Simulation summary

| Crystal | Symmetry | Case | Theory | Remark | γ_surf [J/m2] |
|---|---|---|---|---|---|
| V5Mn4Fe2 | R-3m | (0001) surface | r2SCAN | - | 2.63 |
| GaMg11Se8S4 | #1 | (01-1) facet | r2SCAN | may be polar | 0.74 |
| Cs3GdF6 | Ia-3 | (201) surface | r2SCAN+rVV10 | - | 0.37 |
| Bi5Cs3O9 | #157 | (10-12) facet | r2SCAN+rVV10 | perhaps lowered by a distortion | 0.27 |
| ZnMgSiO4 | #62 | (112) facet | r2SCAN | - | 1.33 |
| Bi3O2S2I | I4mm | (001) surface | r2SCAN+D4 | - | 0.22 |
| Zr2La2O7 | #227 | (111) facet | r2SCAN+rVV10 | may be polar | 1.68 |
| Cu2Ti3O | #213 | (110) facet | r2SCAN | - | 2.01 |
| Ga2Co2ZrSc3 | #224 | (321) facet | r2SCAN | - | 1.76 |
| CdBeGe2As4 | #7 | (210) facet | r2SCAN | - | 0.59 |
| Ti7CaBa31SiN32 | #1 | (100) facet | r2SCAN | may be polar | 0.60 |
| MgAs2O6 | #15 | (11-1) facet | r2SCAN | - | 0.73 |
| Sc3InO6 | Ia-3 | (111) surface | r2SCAN | - | 1.09 |
| Ta3Be2Si | Cmcm | (130) surface | LDA | - | 3.33 |
| Zr5Ba2N8 | #8 | (010) facet | r2SCAN | - | 1.75 |
| Al11Be2Ag11Te24 | #5 | (310) facet | r2SCAN | - | 0.35 |
| LiCoSi2O6 | C2/c | (110) surface, no spin | r2SCAN | - | 1.25 |
| Li2Ca3Mg2Al2N6 | P21/c | (100) surface | r2SCAN+rVV10 | - | 1.66 |
| Ni2Nb3Si | #74 | (121) facet, non-spin-polarized | r2SCAN | - | 2.46 |
| Nb5N8 | Cmm2 | (001) surface | r2SCAN | - | 1.21 |
| Zr4W3Re5 | Pm | (20-1) surface | r2SCAN | - | 3.07 |
| Cu2Mo4O13 | P2/c | (100) surface | r2SCAN | may be polar | 0.30 |
| V6Sr4Ba6O25 | #1 | (010) facet | r2SCAN | - | 0.64 |
| SrCsI3 | #63 | (001) facet | r2SCAN | - | 0.19 |
| Re3BeN6 | #36 | (203) facet | r2SCAN | - | 1.44 |
| ZrTlCsF8 | #15 | (001) facet | r2SCAN | - | 0.27 |
| Pt2Rh12As7 | #148 | (10-11) facet | r2SCAN | - | 1.72 |
| PaOI3 | C2/m | (001) surface | r2SCAN+rVV10 | - | 0.11 |
| ZnReTa2 | #225 | (210) facet | PBEsol | - | 2.36 |
| Rb2HgH4 | Pnma | (102) surface | r2SCAN | - | 0.25 |
| Sr2LaMoO5N | Cmc21 | (010) surface | r2SCAN | - | 0.73 |
| SnBa6O2 | #12 | (11-1) facet | r2SCAN+rVV10 | - | 0.40 |